Simulation summary

We ran transition-state theory on ωB97M-V//r2SCAN+rVV10 with a CCSD(T) cluster correction on the ligand transfer F* + HBr → Br* + HF, which hands Br to a top Si atom (originally bonded to 3 O and 1 F) on crystalline SiO2 in the α-cristobalite form, (101) face, with 4.9 F atoms/nm² (lateral cell area of 1.63 nm²) (remark: r2SCAN+rVV10 missed its lab check on barriers) and found that its lg(r/s⁻¹) per free surface site at 150 °C, starting from the gas at a pressure of 1 Torr is -20.2, its lg(r/s⁻¹) per free surface site at 250 °C, starting from the gas at a pressure of 1 Torr is -15.9, its lg(r/s⁻¹) per free surface site at 350 °C, starting from the gas at a pressure of 1 Torr is -12.9, its base-10 logarithm of the forward rate constant in s⁻¹ at 150 °C, with the adsorbed state as the initial state is -13.5, its base-10 logarithm of the forward rate constant in s⁻¹ at 250 °C, with the adsorbed state as the initial state is -8.8 and its base-10 logarithm of the forward rate constant in s⁻¹ at 350 °C, with the adsorbed state as the initial state is -5.6.